## Sc4AgIn2Ga (R-3m)
HSE results
calculated band gap: 0.0 eV

## L12 Ni3Ge (Pm-3m), (311) surface, 6.4 Å film
HSE results
calculated band gap: 0.0 eV

## NiSi2P3 (100) surface (#44), 3.5 Å slab
LDA results
calculated band gap: 0.0 eV

## Cu2Sn3 intermetallic (#167), (0001)-oriented surface, 10.5 Å slab
r²SCAN results
calculated band gap: 0.0 eV

## AgCu intermetallic (#129)
HISS results
calculated band gap: 0.0 eV

## Sc2HfCu intermetallic (#123), (110)-oriented surface, 8.9 Å slab
TASK results
calculated band gap: 0.0 eV

## Sc3RhGa2 intermetallic (#123), (110)-oriented surface, 7.0 Å slab
PBEsol+DMFT results
calculated band gap: 0.0 eV

## ordered Hf0.25Ti0.75As0.5P0.5 (11-20) surface (#156), 7.1 Å slab
HSE results
calculated band gap: 0.0 eV

## TiGeO4 (100) surface (#12), 4.7 Å slab
r2SCAN+D3(BJ) results
calculated band gap: 2.4 eV

## Sc3CoCu2 (Cmmm), (010) surface, 13.4 Å film
HSE12s results
calculated band gap: 0.0 eV

## niobium iron boride (NbFe4B2) (#65), (100)-oriented surface, 5.0 Å slab
GGA-PBEsol results
calculated band gap: 0.0 eV

## ordered In0.6Al0.4P0.4As0.6 (#44)
HISS results
calculated band gap: 1.9 eV

## Mg5NiZn4 intermetallic (#123), (110)-oriented surface, 4.5 Å slab
r²SCAN results
calculated band gap: 0.0 eV

## sodium gold selenide (NaAuSe2) (#14), (010)-oriented surface, 4.2 Å slab
HSE results
calculated band gap: 2.1 eV

## Ti2Al3 intermetallic, (100) film, thickness ≈ 8 Å, indexed as {110} in the underlying cubic cell
GGA-PBEsol results
calculated band gap: 0.0 eV

## potassium copper telluride (KCuTe), (11-20) film, ~11 Å thick, indexed on the ordered crystal's axes, outermost K replaced by Na
HISS results
calculated band gap: 2.5 eV